DFT results

Li3Sr2Bi intermetallic (No. 166), (01-15) face by r2SCAN+rVV10 -> γ_surf 0.47 J/m^2
LiGaO2 (lithium gallium oxide) (No. 62), (111) face by r2SCAN+rVV10 -> γ_surf 1.62 J/m^2